Calculated properties

At the DFT (r2SCAN) level, the (100) facet of PtSi (platinum silicide) in P4/nmm, tetragonal (PtSi-terminated, with PtSi beneath) shows a scalar surface stress ½ Tr f (positive if tensile) of 0.8 N/m.
According to r²SCAN with HSE06 band edges, an O vacancy defect in Ba3Sc4O9 in R-3m, rhombohedral (site 18h at 0.16 0.84 0.78) (remark: further charges may be stable) has a charge-state transition level (+/2+) referenced to the VBM of 3.26 eV, a charge-state transition level (+/2+) under the CBM of 1.69 eV, a charge-state transition level (0/+) referenced to the VBM of 3.86 eV and a charge-state transition level (0/+) under the CBM of 1.09 eV.